Calculated properties

According to HSE06 (relaxed in HSE06) + transition-state theory with r2SCAN prefactors, a-Sn-Zn-O (Sn:Zn = 1:1) containing an H_i defect (155-atom sample no. 4) (remark: a learned potential made the glass; the activation energy is too high, to judge by measurements on In-Ga-Zn oxides) has an activation energy of the defect's diffusivity (charge +1, 100 to 400 °C) of 1.20 eV and a log10 of the diffusivity's Arrhenius prefactor in cm²/s (charge +1, 100 to 400 °C) of -1.5.
At the HISS + transition-state theory with r2SCAN prefactors level, oxygen vacancy in amorphous In–Ga–Zn–O (In:Ga:Zn = 3:2:1) (174-atom sample no. 1) (remark: a learned potential made the glass; not checked against measurements) shows an activation energy of the defect's diffusivity (charge +2, 100 to 400 °C) of 1.63 eV and a log10 of the diffusivity's Arrhenius prefactor in cm²/s (charge +2, 100 to 400 °C) of -0.6.
According to HSE06 (relaxed in HSE06) + transition-state theory with r2SCAN prefactors, a-In-Mg-O (In:Mg = 5:1) containing an H_i defect (145-atom sample no. 1) (remark: a learned potential made the glass; the activation energy is too high, to judge by measurements on In-Ga-Zn oxides) has an activation energy of the defect's diffusivity (charge +1, 100 to 400 °C) of 1.24 eV and a log10 of the diffusivity's Arrhenius prefactor in cm²/s (charge +1, 100 to 400 °C) of -2.4.
At the DD-PBE0 + transition-state theory with r2SCAN prefactors level, an O vacancy in amorphous Ga2O3 (180-atom sample no. 1) (remark: a learned potential made the glass; not checked against measurements) shows an activation energy of the defect's diffusivity (charge +2, 100 to 400 °C) of 2.05 eV and a log10 of the diffusivity's Arrhenius prefactor in cm²/s (charge +2, 100 to 400 °C) of -0.5.
According to HISS + transition-state theory with r2SCAN prefactors, a-In-Sn-Zn-O (In:Sn:Zn = 1:1:1) containing an H_i defect (150-atom sample no. 3) (remark: a learned potential made the glass; the activation energy is too high, to judge by measurements on In-Ga-Zn oxides) has an activation energy of the defect's diffusivity (charge +1, 100 to 400 °C) of 1.07 eV and a log10 of the diffusivity's Arrhenius prefactor in cm²/s (charge +1, 100 to 400 °C) of -3.2.
At the HSE06 + transition-state theory with r2SCAN prefactors level, interstitial H in amorphous In-Ga-Sn oxide (In:Ga:Sn = 4:1:1) (155-atom sample no. 4) (remark: a learned potential made the glass; the activation energy is too high, to judge by measurements on In-Ga-Zn oxides) shows an activation energy of the defect's diffusivity (charge +1, 100 to 400 °C) of 1.50 eV and a log10 of the diffusivity's Arrhenius prefactor in cm²/s (charge +1, 100 to 400 °C) of -0.7.
At the DD-PBE0 + transition-state theory with r2SCAN prefactors level, H_i in a-In₂O₃ (180-atom sample no. 7) (remark: a learned potential made the glass; the activation energy is too high, to judge by measurements) shows an activation energy of the defect's diffusivity (charge +1, 100 to 400 °C) of 1.09 eV and a log10 of the diffusivity's Arrhenius prefactor in cm²/s (charge +1, 100 to 400 °C) of -2.4.